compound & symmetry & theory & result \\
\hline
intermetallic Pd2CuIn & P3m1 & HISS & density of states within about 0.2 eV of the Fermi level 0.289 states/eV per atom; mean Fermi velocity 8.926 10⁵ m/s \\
RuCoCu2Al6 & P3m1 & hybrid DFT (HSE06) & density of states within about 0.2 eV of the Fermi level 0.272 states/eV per atom \\